DFT results

With SCAN+rVV10, we obtain for Sn₃S₄Te₂ (P3m1) (+2% isotropic strain within the (0001) plane) a calculated band gap of 0.00 eV. With DFT (PBEsol), we obtain for Zr₂Co₃NiSi₄ (zirconium cobalt nickel silicide) (P-4m2) a bulk modulus of 190 GPa. Calculations on Y4GeSe3 (P2/c) with r2SCAN meta-GGA yield a density of 5.640 g/cm³, a mean distance to the nearest neighbour of 2.843 Å, a lattice constant a of 7.115 Å, a lattice constant b of 8.219 Å, a lattice constant c of 7.105 Å and a β of the conventional cell of 109.5 °. With PET-OMat-S (machine-learned potential), we obtain for the Fe-Ir compound FeIr₃ (Pm-3m) (remark: not the ground state) a longitudinal speed of sound in a polycrystal of 4.388 km/s, a transverse speed of sound in a polycrystal of 2.912 km/s and an elastic Debye temperature of 394.2 K.